Simulation summary

Compound	Case	Functional	Remark	Result
a free-standing (-111) film of 6 cation layers cut from monoclinic (P21/c) ZrO2	with 2 H2O taken up on each face, doped with 2 Y for Zr and 1 O vacancy per 44 Å² cell, dopants in the outermost cation layer	LDA on r2SCAN+rVV10 geometries	not checked against measurements; sensitive to the arrangement of H	change on doping in the vacuum-level step (face near the dopants minus far face) -1.41 eV
slab model of the tetragonal Hf₀.₅Zr₀.₅O₂ (101) surface (P42/nmc, free-standing, 6 cation layers)	indexed on a 3.6 × 3.6 × 5.2 Å cell, Hf and Zr in alternate planes, with 2 H2O taken up on each face, doped with 2 N for O and 1 O vacancy per 45 Å² cell, dopants in the middle layers	r2SCAN+rVV10	not checked against measurements; sensitive to the arrangement of H; its sign can depend on which middle layer the dopants took	change on doping in the vacuum-level step (face with the higher vacuum level before doping minus face with the lower vacuum level before doping) -0.62 eV
a free-standing (0001) film of 7 cation layers cut from wurtzite (P63mc) AlN	2×2 cell, with 3 × (OH⁻ added on the positive face and H⁺ added on the negative face), doped with 1 Ga for Al per 33 Å² cell, dopants in the outermost cation layer at the polarization's negative face	LDA on r2SCAN+rVV10 geometries	not checked against measurements; sensitive to the arrangement of H	change on doping in the vacuum-level step (polarization's positive face minus polarization's negative face) -0.02 eV
freestanding (111)-oriented HfO₂ thin film 6 cation layers thick, cut from the ferroelectric orthorhombic Pca2_1 phase	polarization along c, 1×2 surface cell, positive and negative polar surfaces bearing 2 OH⁻ and 2 H⁺ respectively, Y-doped (2 on Hf sites, with 1 O vacancy, per 90 Å² cell), dopants in the surface cation layer on the negative side	PBEsol on r2SCAN+rVV10 geometries	not checked against measurements; sensitive to the arrangement of H	change on doping in the vacuum-level step (polarization's positive face minus polarization's negative face) 0.44 eV
wurtzite AlN (0001) slab model (space group P63mc, 7 cation layers, no substrate)	2×2 cell, 3 OH⁻ on the positive face and 3 H⁺ on the negative face, 1 Lu substituting Al per 33 Å² cell, dopants in the outermost cation layer of the positive face	r2SCAN+rVV10	not checked against measurements; includes a lasting rearrangement of the host; sensitive to the arrangement of H	change on doping in the vacuum-level step (polarization's positive face minus polarization's negative face) -0.24 eV
slab model of the monoclinic ZrO₂ (-111) surface (P21/c, free-standing, 6 cation layers)	adsorbate 2 H₂O on each face, 1 Sr on Zr site(s) and 1 O vacancy per 44 Å² surface cell, dopants in the outermost cation layer	r2SCAN on r2SCAN+rVV10 geometries	not checked against measurements; includes a lasting rearrangement of the host; sensitive to the arrangement of H	change on doping in the vacuum-level step (face near the dopants minus far face) -0.85 eV
wurtzite AlN (0001) slab model (space group P63mc, 7 cation layers, no substrate)	2×2 cell, 3 OH⁻ on the positive face and 3 H⁺ on the negative face, 1 La substituting Al per 33 Å² cell, dopants in the outermost cation layer of the positive face	PBEsol on r2SCAN+rVV10 geometries	not checked against measurements; includes a lasting rearrangement of the host; sensitive to the arrangement of H	change on doping in the vacuum-level step (polarization's positive face minus polarization's negative face) -0.69 eV
slab model of the tetragonal Hf₀.₅Zr₀.₅O₂ (101) surface (P42/nmc, free-standing, 6 cation layers)	indexed on a 3.6 × 3.6 × 5.2 Å cell, Hf and Zr in alternate planes, with 2 H2O taken up on each face, doped with 2 La for Hf and 1 O vacancy per 45 Å² cell, dopants in the middle layers	r2SCAN on r2SCAN+rVV10 geometries	not checked against measurements; the doped film is only metastable; sensitive to the arrangement of H; its sign can depend on which middle layer the dopants took	change on doping in the vacuum-level step (face with the higher vacuum level before doping minus face with the lower vacuum level before doping) -0.04 eV
freestanding (111)-oriented ZrO₂ thin film 6 cation layers thick, cut from the ferroelectric orthorhombic Pca2_1 phase	polar axis c, with 1 × (OH⁻ added on the positive face and H⁺ added on the negative face), doped with 1 Ge for Zr per 46 Å² cell, dopants in the middle layers	r2SCAN+rVV10	not checked against measurements; sensitive to the arrangement of H; its sign can depend on which middle layer the dopants took	change on doping in the vacuum-level step (polarization's positive face minus polarization's negative face) 0.31 eV
freestanding (111)-oriented ZrO₂ thin film 6 cation layers thick, cut from the ferroelectric orthorhombic Pca2_1 phase	polar c axis, 1 OH⁻ and 1 H⁺ on the positive and negative faces respectively, doping 2 La_Zr and 1 O vacancy per 46 Å², dopants in the slab center	PBEsol on r2SCAN+rVV10 geometries	not checked against measurements; the doped film is only metastable; sensitive to the arrangement of H; its sign can depend on which middle layer the dopants took	change on doping in the vacuum-level step (polarization's positive face minus polarization's negative face) 0.28 eV
freestanding (001)-oriented ZrO₂ thin film 6 cation layers thick, cut from the ferroelectric orthorhombic Pca2_1 phase	polar axis along c, 1×2 supercell (53 Å²) with 2 OH⁻ adsorbed on the positive surface and 2 H⁺ on the negative surface, 2 Sm substituting for Zr and 1 oxygen vacancy, dopants in the outermost cation layer of the positive polar surface	PBEsol on r2SCAN+rVV10 geometries	not checked against measurements; includes a lasting rearrangement of the host; sensitive to the arrangement of H	change on doping in the vacuum-level step (polarization's positive face minus polarization's negative face) -0.22 eV
freestanding (001)-oriented ZrO₂ thin film 6 cation layers thick, cut from the ferroelectric orthorhombic Pca2_1 phase	c-polar, 1×2 cell, 2 OH⁻ on the +P face and 2 H⁺ on the −P face, 1 Al-for-Zr and 1 F-for-O per 53 Å² cell, dopants in the surface cation layer at the −P end	r2SCAN on r2SCAN+rVV10 geometries	not checked against measurements; sensitive to the arrangement of H	change on doping in the vacuum-level step (polarization's positive face minus polarization's negative face) -1.03 eV
a free-standing (111) film of 6 cation layers cut from polar orthorhombic (Pca21) Hf0.5Zr0.5O2	polar axis c, Hf and Zr in alternate planes, with 1 × (OH⁻ added on the positive face and H⁺ added on the negative face), doped with 1 Ge for Hf per 45 Å² cell, dopants in the outermost cation layer at the polarization's negative face	r2SCAN+rVV10	not checked against measurements; includes a lasting rearrangement of the host; sensitive to the arrangement of H	change on doping in the vacuum-level step (polarization's positive face minus polarization's negative face) -0.05 eV
freestanding (001)-oriented ZrO₂ thin film 6 cation layers thick, cut from the ferroelectric orthorhombic Pca2_1 phase	polarization along the c axis, 1×2 cell, 2 added OH⁻ ions on the positive face and 2 added H⁺ ions on the negative face, 1 Ce_Zr in the 53 Å² cell, dopants in the middle layers	LDA on r2SCAN+rVV10 geometries	not checked against measurements; sensitive to the arrangement of H; its sign can depend on which middle layer the dopants took	change on doping in the vacuum-level step (polarization's positive face minus polarization's negative face) 0.20 eV